Calculated properties

transition-state theory on r2SCAN+rVV10 predicts that the reaction Zn-O + H2O → Zn-OH + H-O of one molecule with one Zn-O bond in InGaZnO4 in the amorphous state (one reaction site selected for a low transition state, bond length 2.05 Å, 4 O on the attacked Zn, 2 Ga and 2 Zn on the leaving O, angles to that bond at O of 99°, 113° and 126°) (remark: not checked against measurements; a learned potential made the glass; other bonds change too; the search is unsure in glasses with a metal; rough, as the saddle's unstable mode wasn't resolved; no tunnelling or back reaction) has a common logarithm of the rate constant in s⁻¹ at T = 400 °C, given a molecule neighboring the bond of 4.3, a log₁₀ of the pseudo-first-order rate constant per bond in s⁻¹, in equilibrium with gas at 1 bar and 400 °C of 4.1, a common logarithm of the rate constant in s⁻¹ at T = 900 °C, given a molecule neighboring the bond of 8.1 and a log₁₀ of the pseudo-first-order rate constant per bond in s⁻¹, in equilibrium with gas at 1 bar and 900 °C of 4.7. transition-state theory on r2SCAN+rVV10 predicts that the reaction Mg-O + H2O → Mg-OH + H-O of one molecule with one Mg-O bond in MgSiO3 in the amorphous state (one reaction site selected for a low transition state, bond length 1.91 Å, 5 O on the attacked Mg, 1 Si and 2 Mg on the leaving O, angles to that bond at O of 88° and 170°) (remark: not checked against measurements; a learned potential made the glass; other bonds change too; the search is unsure in glasses with a metal; includes the molecule's move from another atom, where it may react more easily; the attacked bond doesn't fully break; no tunnelling or back reaction) has a common logarithm of the rate constant in s⁻¹ at T = 400 °C, given a molecule neighboring the bond of 9.0 and a common logarithm of the rate constant in s⁻¹ at T = 900 °C, given a molecule neighboring the bond of 10.8. transition-state theory on PBE0-D3(BJ) with Lindemann falloff gives the gas-phase reaction HiPr-amd → CH3CH(CH3)NHC(CH3)NH + CH3CHCH2 (HiPr-amd: N,N'-diisopropylacetamidine) (remark: the same calculation in ωB97M-V missed its lab check on main-group rates) a log₁₀ of the unimolecular rate constant k_uni (s⁻¹) at 300 °C in 100 Pa of N2 of -10.5. transition-state theory on r2SCAN+rVV10 gives the reaction Si-C + H2O → Si-OH + H-C of one molecule with one Si-C bond in amorphous hydrogenated silicon carbonitride (a-SiCN:H) containing 21 at.% hydrogen (Si46N32C26H28 model) (attack on Si bonded to 2 N and 2 C, cleaving one typical 1.9 Å bond to C that carries 2 H and 2 Si, at 107°, 110° and 112° to that bond) (remark: not checked against measurements; the glass is a bond-switching model; other bonds change too; this glass's gap and easiest reactions may be those of defects; includes the molecule's move from another atom, where it may react more easily; no tunnelling or back reaction) a common logarithm of the rate constant in s⁻¹ at T = 400 °C, given a molecule neighboring the bond of 2.9 and a common logarithm of the rate constant in s⁻¹ at T = 900 °C, given a molecule neighboring the bond of 7.4.